formula & space group & system & method & result \\
\hline
Sr3AsSb & Pm-3m & at 1.5 GPa & PBEsol+D3(BJ) & calculated electronic band gap 0.29 eV \\
Ge$_{2}$S$_{3}$Se & - & 2D form, at the lattice parameters of Sn$_{2}$S$_{3}$Se & r2SCAN meta-GGA & mean nearest-neighbor separation 2.497 Å; thickness between the outermost atoms 2.767 Å; average of the 6 shortest interatomic distances from the Ge site 2.528 Å \\
niningerite (magnesium sulphide) & - & - & DFT-LDA & ν$_{VRH}$ 0.189; longitudinal wave velocity of the polycrystalline aggregate 7.789 km s⁻¹; transverse elastic wave velocity in the polycrystal 4.825 km s⁻¹; Debye temperature derived from elastic moduli 613.0 K \\
4H-gold & No. 194 & - & DFT (PBEsol) & softest optical mode frequency at q = 0 (negative if unstable) 30.89 cm⁻¹ \\